Simulation summary

Compound & Symmetry & Case & Theory & Calculated lowest direct bandgap [eV] \\
\hline
HfSi$_{2}$C$_{3}$ & No. 156 & fixed TiSi$_{2}$C$_{3}$ cell & GGA-PBEsol & 0.934 \\
ScYO$_{3}$ & No. 155 & - & r2SCAN+rVV10 & 4.977 \\